First-principles data

[LC-ωPBE-D3(BJ)/SMD//B3LYP-D4] Ge-H cleavage, GeH2(SiH3)-H cluster for SiGe, HF with H3O⁺, aqueous, with 3 extra waters treated explicitly, 1 mol L⁻¹ preassembled etchant, direct pathway involving no adduct (remark: this method missed its lab check): Gibbs energy of the reactant complex relative to the separated reactants (25 °C) = 30.0 kJ/mol, Gibbs energy of the transition state relative to the separated reactants (Ge-F forms, Ge-H breaks and 3 H transfers, 25 °C) = 138.5 kJ/mol, Gibbs energy of the product complex relative to the separated reactants (25 °C) = 22.7 kJ/mol
[HISS] vacant Si site near the boundary between Si3N4 and a Si(001) substrate, in the silicon, 3.8 Å away from interface 1 (remark: one site in one model; the defect moves or rebonds away from this site; includes a wider rearrangement of the stack; the carrier is trapped on other atoms nearby; the same calculation in HSE06 missed its lab check): transition level above valence band of Si (+2/0) = 0.16 eV
[one-shot HSE06 on r2SCAN+rVV10 orbitals and geometries] substrate-free ZrO2 film 6 cation layers thick, cut parallel to the (101) plane of the tetragonal P42/nmc crystal, indexed using lattice parameters 3.6, 3.6 and 5.2 Å, nothing adsorbed, 2 In-for-Zr substitution(s) with 1 O vacancy per 45 Å² cell, dopants at the film center (remark: not checked against measurements; the doped film is only metastable; the k-mesh can miss a band edge): ionisation energy (face with the higher vacuum level) = 7.90 eV, ionisation energy (face with the lower vacuum level) = 7.58 eV, electron affinity (face with the higher vacuum level) = 2.78 eV, electron affinity (face with the lower vacuum level) = 2.46 eV, calculated band gap (counting any surface states) = 5.12 eV
[r2SCAN with a full core hole] a-InGaZnO (In:Ga:Zn = 1:3:2), O atom (neighbours Ga at 1.82 Å (which has 4 O), Ga at 1.87 Å (4 O), In at 2.15 Å (5 O)), pristine structure from quench run 7, 1 eV line broadening, absolute energy scale set by the measured peak of ZnO (remark: not checked against measurements; a learned potential made the glass): peak cross-section of the O K-edge absorption (1st of 3 peaks) = 1.13 Mb, peak cross-section of the O K-edge absorption (2nd of 3 peaks) = 0.85 Mb, peak cross-section of the O K-edge absorption (3rd of 3 peaks) = 0.43 Mb
[HSE06 + one-dimensional multiphonon theory] HfO2 (Pca21), C on O's site, on the O site with 4 Hf neighbours at a mean 2.18 Å, net spin 1 μB at charge +3 and 0 μB at charge +2 (remark: it has rearranged away from the named sites; such values missed their lab check badly, and real capture can be far faster): direct multiphonon capture cross-section at 300 K (hole capture at charge +2) = 1.6e-24 cm², direct multiphonon capture cross-section at 450 K (hole capture at charge +2) = 8.6e-23 cm², direct multiphonon capture coefficient at 300 K (hole capture at charge +2) = 9.8e-18 cm³/s
[r2SCAN+rVV10] Au/o-ZrO2/Au stack in short circuit ((001)-oriented Pca2_1 film, (111)-oriented metal), 8 cation planes thick, fcc Au strained to fit the film, abrupt single-domain model, polarization counted from cubic fluorite, at the interface that the polarization points toward (remark: not checked against measurements; an electrode reconstructed; the film reconstructed here): distance from the film's outermost cations to the electrode's first plane = 2.69 Å, buckling of the electrode's first plane = 0.49 Å, Bader charge of the nearer half of the electrode = -2.39 e/nm², mean Bader charge of the film's outermost O = -1.27 e, greatest height of the film's O beyond its outermost cations = 0.41 Å
[r2SCAN+rVV10//rev-vdW-DF2] loss of SiH3 from adsorbed Si3H8, giving SiH3SiH2* and SiH3*, on Si-terminated NiSi2(111) already carrying 5.2 CH2CHCH2 per nm², A = 1.15 nm² (remark: the same calculation in rev-vdW-DF2 missed its lab check on clean surfaces' barriers; the layer has a lower arrangement that the search missed; the surface itself rearranges; the search may have missed a lower arrangement of the layer; no saddle, and the path may rise further): energy of the proposed path's top relative to the gas-phase reactant = 2.40 eV
[r2SCAN+rVV10] a 4-atom Al cluster on monolayer MoTe2, unreacted with the surface (remark: this method missed its lab check): energy of the heaped or upright form less the flat-lying form = 0.46 eV
[r2SCAN] TiN (Fm-3m), ordered alloy with Ta on 1 of 8 Ti sites, neutral Ti7TaN8 cell of symmetry Fm-3m, in tension along [100], other stresses relaxed: volume change (at 15% tensile strain) = 10.1 %, volume change (at 17.5% tensile strain) = 11.7 %
[r2SCAN+rVV10] uncovered, distorted (100) face of TaN in its cubic phase, Si atom (bonded to 2 H and 2 Cl, and to N of the surface) of intact adsorbed SiH2Cl2, adsorbate coverage of 0.65 per nm² (remark: the thin slab distorts; the surface is metastable, as it has a lower form; at best metastable, as a reacted form is lower): bond length Si-H = 1.47 Å, shortest bond length Si-Cl = 2.36 Å, longest bond length Si-Cl = 2.37 Å, bond length Si-N (to the surface) = 1.75 Å, height above the adsorbate-free surface's top heavy atom = 2.1 Å
[r2SCAN+rVV10//rev-vdW-DF2] Pt(CH3)3Cp adsorbed on Si-terminated PtSi(011) (axes b < a < c) precovered with 3.8 N(CH3)2 per nm², A = 1.58 nm² (remark: the same calculation in rev-vdW-DF2 missed its lab check on clean surfaces): formation energy (against Pt(CH3)3Cp(g)) = -0.60 eV
[r2SCAN+rVV10] individual bismuth atom adsorbed on Si(111) whose outermost atoms are each terminated by one hydrogen atom (remark: it has partly or wholly broken a bond of the surface): distance to the nearest H atom (at its lowest site) = 1.80 Å, height above the clean surface's outermost atom (at its lowest site) = 1.19 Å, Bader charge (at its lowest site) = 0.34 e, magnitude of its Hirshfeld spin moment (at its lowest site) = 0.86 μB
[LAK on r2SCAN geometries] a-InGaZnO (In:Ga:Zn = 3:2:1), O atom (bonded to 1 In, 1 Ga and 1 Zn; 3.59 Å from the defect) at an O vacancy (charge 0; the missing O was bonded to 1 Ga and 3 Zn; nearest metals Zn at 1.6 Å, Ga at 1.7 Å, Zn at 2.3 Å, Zn at 2.5 Å and In at 3.2 Å) (remark: such values missed their lab check; a learned potential made the glass): quadrupole coupling C_Q of ¹⁷O = 4.93 MHz
[r2SCAN+rVV10] glassy Na2Si2O5, reaction Na-O + NH3 → Na-NH2 + H-O of one molecule with one Na-O bond, mean value for 3 representative bonds (remark: barely checked against measurements; a learned potential made the glass; probably about 0.2 eV too low, to judge by coupled cluster on molecules; the search is unsure in glasses with a metal; many such bonds gave no path; at some sites the attacked bond doesn't fully break; a higher saddle may lie on the way; at some sites it includes a lasting rearrangement of the glass): transition-state energy (relative to the free gas and the empty glass) = 1.70 eV
[r2SCAN (VASP)] CdSe (P63mc), interstitial Cu at the I2 stacking fault on (0001), charge +1, relative to its lowest site in the bulk on the polar fault's lower-energy side (remark: not checked against measurements; uncertain by about 0.01 eV from the potential step across the fault): site energy (2.5 Å from the fault's middle towards the anion face, beside 3 Se and 1 Cd) = 0.503 eV, site energy (3.0 Å from the fault's middle towards the cation face, beside 3 Se) = 0.044 eV, site energy (3.9 Å from the fault's middle towards the anion face, beside 3 Se) = 0.005 eV, site energy (5.3 Å from the fault's middle towards the anion face, beside 3 Se) = 0.025 eV, site energy (5.4 Å from the fault's middle towards the cation face, beside 3 Se) = 0.073 eV, site energy (6.7 Å from the fault's middle towards the cation face, beside 3 Se) = 0.052 eV
[binary-encounter-Bethe (BEB) theory on G0W0 levels//ωB97X-D3(BJ)] gaseous RhCp(CO)(OH2), name: aqua(carbonyl)(cyclopentadienyl)rhodium (remark: not checked against measurements): total electron-impact ionization cross section at 8 eV = 0.478 Å², total electron-impact ionization cross section at 10 eV = 1.77 Å², total electron-impact ionization cross section at 12 eV = 3.42 Å², total electron-impact ionization cross section at 15 eV = 6.14 Å², total electron-impact ionization cross section at 20 eV = 11.3 Å², total electron-impact ionization cross section at 30 eV = 18.7 Å²